Relaxed structures from a DFT study of Mg on C's site next to S on C's site in C (Fd-3m)

They can include metastable forms, forms that only their symmetry keeps from distorting, and reference structures, such as a clean host or a free molecule. Many lattices were held, and may come from another functional. Learned potentials proposed many of the starting structures, and made any amorphous part.

A supercell with the defect (214 C, 1 Mg and 1 S atoms, charge +1, net moment 1 μB), relaxed in HSE06:
216
Lattice="0 0 10.6793 0 -10.6793 0 10.6793 0 0" pbc="T T T"
C 0.443 -10.241 0.449
C 4.011 -10.234 0.444
C 7.563 -10.233 0.445
C 2.222 -8.473 0.442
C 5.79 -8.46 0.437
C 9.319 -8.484 0.444
C 0.392 -6.752 0.434
C 4.056 -6.726 0.354
C 7.564 -6.681 0.444
C 5.803 -4.892 0.442
C 4.082 -3.061 0.434
C 7.572 -3.112 0.449
C 5.814 -1.309 0.444
C 9.335 -4.907 0.457
C 0.399 -3.069 0.52
C 2.237 -1.325 0.457
C 9.332 -1.323 0.455
S 2.968 -5.638 1.185
C 10.22 -9.36 1.339
C 3.114 -9.349 1.334
C 6.674 -9.344 1.334
C 1.295 -7.608 1.336
C 4.9 -7.57 1.325
C 8.447 -7.572 1.336
C 6.679 -5.784 1.333
C 10.226 -5.792 1.343
C 4.938 -3.965 1.335
C 8.451 -4.004 1.345
C 3.123 -2.216 1.343
C 6.69 -2.211 1.339
C 1.335 -0.442 1.345
C 4.903 -0.438 1.336
C 8.447 -0.438 1.341
C 10.203 -2.194 1.365
C 1.215 -3.884 1.606
C 2.225 -10.234 2.231
C 5.784 -10.228 2.226
C 9.336 -10.236 2.232
C 0.425 -8.479 2.233
C 3.997 -8.45 2.217
C 7.558 -8.454 2.226
C 5.781 -6.667 2.217
C 9.336 -6.68 2.23
C 7.564 -4.894 2.231
C 5.809 -3.095 2.233
C 9.327 -3.111 2.248
C 0.441 -1.317 2.248
C 4.011 -1.327 2.23
C 7.566 -1.327 2.232
C 2.134 -6.724 2.274
C 0.392 -4.883 2.302
C 4.054 -4.804 2.274
C 2.213 -3.062 2.302
C 1.328 -9.352 3.121
C 4.893 -9.338 3.112
C 8.448 -9.344 3.118
C 3.105 -7.569 3.119
C 6.668 -7.563 3.112
C 10.223 -7.571 3.122
C 4.899 -5.775 3.118
C 8.447 -5.786 3.122
C 6.682 -3.998 3.121
C 4.902 -2.214 3.121
C 8.448 -2.219 3.127
C 3.116 -0.438 3.122
C 6.674 -0.439 3.118
C 10.228 -0.438 3.127
C 1.295 -5.785 3.157
C 3.115 -3.965 3.157
C 10.189 -4.006 3.168
C 1.336 -2.18 3.168
C 0.441 -10.234 4.015
C 4.006 -10.227 4.004
C 7.562 -10.232 4.007
C 2.218 -8.459 4.009
C 5.781 -8.451 4.001
C 9.336 -8.458 4.008
C 0.425 -6.682 4.028
C 3.997 -6.667 4
C 7.558 -6.676 4.004
C 2.222 -4.892 4.022
C 5.79 -4.887 4.009
C 9.319 -4.894 4.034
C 0.436 -3.106 4.031
C 4.013 -3.095 4.028
C 7.564 -3.111 4.015
C 2.224 -1.309 4.033
C 5.788 -1.327 4.008
C 9.342 -1.333 4.015
C 3.114 -9.343 4.893
C 6.673 -9.343 4.893
C 10.23 -9.347 4.897
C 1.328 -7.571 4.901
C 4.893 -7.562 4.887
C 8.448 -7.568 4.894
C 3.114 -5.783 4.899
C 6.674 -5.784 4.893
C 10.22 -5.789 4.91
C 1.331 -4.001 4.909
C 4.901 -3.998 4.901
C 8.445 -4.005 4.91
C 3.119 -2.211 4.91
C 6.677 -2.22 4.897
C 10.231 -2.222 4.911
C 1.335 -0.436 4.909
C 4.898 -0.439 4.894
C 8.454 -0.444 4.899
C 2.225 -10.233 5.783
C 5.787 -10.232 5.782
C 9.344 -10.238 5.788
C 0.441 -8.465 5.784
C 4.006 -8.454 5.777
C 7.563 -8.457 5.782
C 2.225 -6.681 5.784
C 5.784 -6.676 5.777
C 9.336 -6.682 5.786
C 0.443 -4.899 5.792
C 4.011 -4.894 5.784
C 7.563 -4.895 5.783
C 2.229 -3.112 5.791
C 5.795 -3.111 5.784
C 9.344 -3.115 5.794
C 0.445 -1.334 5.794
C 4.012 -1.327 5.786
C 7.568 -1.334 5.788
C 1.335 -9.36 6.665
C 4.898 -9.344 6.668
C 8.454 -9.349 6.673
C 3.116 -7.572 6.667
C 6.674 -7.568 6.668
C 10.228 -7.578 6.667
C 1.335 -5.794 6.671
C 4.902 -5.786 6.667
C 8.447 -5.791 6.667
C 3.125 -4.005 6.671
C 6.69 -4.005 6.665
C 10.234 -4.011 6.679
C 1.341 -2.225 6.679
C 4.908 -2.219 6.667
C 8.46 -2.226 6.68
C 10.236 -0.451 6.68
C 3.121 -0.438 6.667
C 6.679 -0.444 6.673
C 2.225 -8.484 7.539
C 0.442 -6.698 7.547
C 5.814 -4.894 7.539
C 4.028 -3.111 7.547
C 0.445 -10.244 7.564
C 4.012 -10.236 7.556
C 7.568 -10.238 7.563
C 5.789 -8.458 7.556
C 9.343 -8.465 7.562
C 4.011 -6.68 7.556
C 7.567 -6.682 7.556
C 2.237 -4.907 7.555
C 9.332 -4.904 7.552
C 0.451 -3.12 7.569
C 7.574 -3.115 7.563
C 2.235 -1.323 7.552
C 5.795 -1.333 7.562
C 9.35 -1.34 7.57
C 3.119 -9.36 8.44
C 6.678 -9.348 8.449
C 1.336 -7.619 8.409
C 4.902 -7.572 8.443
C 8.448 -7.578 8.448
C 3.123 -5.793 8.446
C 6.69 -5.789 8.44
C 10.203 -5.815 8.423
C 1.352 -4.022 8.434
C 4.949 -4.006 8.409
C 3.145 -2.193 8.423
C 4.908 -0.438 8.448
C 10.231 -9.361 8.451
C 8.459 -4.011 8.454
C 6.691 -2.222 8.451
C 10.244 -2.234 8.463
C 8.46 -0.451 8.455
C 1.341 -0.45 8.454
C 2.229 -10.241 9.342
C 5.795 -10.234 9.34
C 9.344 -10.244 9.344
C 0.436 -8.482 9.335
C 4.013 -8.479 9.324
C 7.565 -8.465 9.34
C 2.214 -6.752 9.291
C 5.809 -6.683 9.324
C 9.327 -6.698 9.341
C 0.399 -4.969 9.298
C 4.082 -4.884 9.292
C 7.572 -4.899 9.342
C 2.299 -3.068 9.298
C 5.812 -3.106 9.335
C 9.349 -3.12 9.35
C 0.451 -1.34 9.35
C 4.028 -1.317 9.341
C 7.575 -1.334 9.344
C 1.212 -6.059 10.112
C 3.389 -3.882 10.112
C 1.331 -9.359 10.23
C 4.902 -9.352 10.227
C 8.445 -9.36 10.234
C 3.116 -7.609 10.194
C 6.682 -7.571 10.227
C 10.189 -7.619 10.235
C 4.939 -5.786 10.194
C 8.451 -5.795 10.234
C 6.689 -4.001 10.23
C 4.949 -2.179 10.235
C 8.459 -2.225 10.24
C 3.125 -0.442 10.234
C 6.69 -0.436 10.234
C 10.234 -0.45 10.24
C 10.215 -4.022 10.252
C 1.352 -2.205 10.251
Mg 1.719 -4.389 10.616
